Pb substituting for Mn in rock-salt MnN (space group Fm-3m) (1 in 16) was studied in HSE06 (remark: not the ground state), where its D(E) averaged from about 0.4 eV below to about 0.4 eV above E_F equals 0.210 states/eV per atom, its degree of spin polarisation around E_F equals 95.90 % and its maximum atom-resolved spin moment equals 3.945 Bohr magnetons. Within MS-B86bl, TaCrB₄ (space group No. 191) is found to have a D(E) averaged from about 0.4 eV below to about 0.4 eV above E_F of 0.286 states/eV per atom, a degree of spin polarisation around E_F of 21.89 % and a maximum atom-resolved spin moment of 2.136 Bohr magnetons. Within PBEsol, Co₃GaC (space group No. 221) is found to have a D(E) averaged from about 0.4 eV below to about 0.4 eV above E_F of 0.762 states/eV per atom. A substitutional F impurity at the O site (F_O) (site 1 of 3) in gamma-trititanium pentoxide (1 in 20) was studied in PBEsol (remark: doubtful: the average over energy may be far from the value at the Fermi level itself, and can even change the other way), where its D(E) averaged from about 0.4 eV below to about 0.4 eV above E_F equals 0.592 states/eV per atom. A substitutional Sc impurity at the Yb site (Sc_Yb) in Yb₃PbO (space group No. 221) (8.33% Sc) was studied in PBEsol (remark: doubtful: the average over energy may be far from the value at the Fermi level itself, and can even change the other way), where its D(E) averaged from about 0.4 eV below to about 0.4 eV above E_F equals 2.759 states/eV per atom. Within HSE06, a substitutional Pb impurity at the Pd site (Pb_Pd) in cubic antiperovskite copper palladium nitride (1 in 8) is found to have a D(E) averaged from about 0.4 eV below to about 0.4 eV above E_F of 0.127 states/eV per atom. SrAg₃Ga (space group No. 107) was studied in LDA, where its D(E) averaged from about 0.4 eV below to about 0.4 eV above E_F equals 0.435 states/eV per atom. Within r2SCAN, a substitutional Ag impurity at the Au site (Ag_Au) in Sc₄AuCu₂Ga (space group No. 166) (1 in 4) is found to have a D(E) averaged from about 0.4 eV below to about 0.4 eV above E_F of 0.670 states/eV per atom. A neutral Cu vacancy (site 1 of 2) in Cu3GeTe4 (space group I-42m) (32-atom cell) was studied in r2SCAN, where its D(E) averaged from about 0.4 eV below to about 0.4 eV above E_F equals 0.487 states/eV per atom. Within N12, Pb substituting for Ga (site 2 of 2) in Sc9Ga3O2 (space group P-3m1) (1 in 6) is found to have a D(E) averaged from about 0.4 eV below to about 0.4 eV above E_F of 0.913 states/eV per atom. Within HSE06, La₄Ag₆CuNi (space group No. 42) is found to have a D(E) averaged from about 0.4 eV below to about 0.4 eV above E_F of 0.590 states/eV per atom. Within optB88-vdW, PdAu₁₇In₉ (space group No. 107) is found to have a D(E) averaged from about 0.4 eV below to about 0.4 eV above E_F of 0.326 states/eV per atom. A neutral Sc vacancy (V_Sc) (3-fold site) in Sc₃C₂Sb (space group No. 194) (36-atom cell) was studied in PBEsol, where its D(E) averaged from about 0.4 eV below to about 0.4 eV above E_F equals 0.554 states/eV per atom. Hf substituting for Zr in ZrNbN2 (space group P63mc) (25% Hf) was studied in r2SCAN+SOC, where its D(E) averaged from about 0.4 eV below to about 0.4 eV above E_F equals 0.355 states/eV per atom. Within r2SCAN+SOC, a neutral Pd vacancy in TaPdZn2 (space group P4/mmm) (32-atom cell) is found to have a D(E) averaged from about 0.4 eV below to about 0.4 eV above E_F of 0.437 states/eV per atom. A substitutional Ge impurity at the Si site (Ge_Si) in ZrCoSi (space group No. 62) (25% Ge) was studied in r2SCAN+SOC, where its D(E) averaged from about 0.4 eV below to about 0.4 eV above E_F equals 0.658 states/eV per atom. TaTi₂Sn₂Se₁₀ (space group No. 156) was studied in TM, where its D(E) averaged from about 0.4 eV below to about 0.4 eV above E_F equals 0.314 states/eV per atom. Within optB88-vdW, a substitutional Al impurity at the Sn site (Al_Sn) (4-fold site) in tin monosulfide (SnS) (space group No. 38) (16.7% Al) (remark: doubtful: the cells may differ in a second way, such as a distortion that only some of them made, so their differences needn't come from the stated change) is found to have a D(E) averaged from about 0.4 eV below to about 0.4 eV above E_F of 0.212 states/eV per atom. SrZr2Pt2 (space group I4/mmm) was studied in optB88-vdW, where its D(E) averaged from about 0.4 eV below to about 0.4 eV above E_F equals 0.575 states/eV per atom. Se substituting for Te (4-fold site) in ZrTiTe3 (space group P-1) (1 in 18) was studied in r2SCAN+SOC, where its D(E) averaged from about 0.4 eV below to about 0.4 eV above E_F equals 0.637 states/eV per atom. Within PBEsol, a neutral Ag vacancy (V_Ag) in Ba₄AgZn₃ (space group No. 25) (32-atom cell) (remark: doubtful: it relaxed to a cell whose proportions differ from the given one's by over 8%) is found to have a D(E) averaged from about 0.4 eV below to about 0.4 eV above E_F of 0.980 states/eV per atom. Within r2SCAN, a substitutional Sc impurity at the Ca site (Sc_Ca) in CaPt₃Al₂ (space group No. 191) (16.7% Sc) is found to have a D(E) averaged from about 0.4 eV below to about 0.4 eV above E_F of 0.298 states/eV per atom. Within LDA, Ca₂Ag₄ZnGa₃ (space group No. 21) is found to have a D(E) averaged from about 0.4 eV below to about 0.4 eV above E_F of 0.467 states/eV per atom. Within HSE06, a substitutional Bi impurity at the Sb site (Bi_Sb) (site 2 of 3) in ordered CoAs₀.₂₅Sb₀.₇₅ (space group No. 25) (1 in 12) is found to have a D(E) averaged from about 0.4 eV below to about 0.4 eV above E_F of 0.459 states/eV per atom.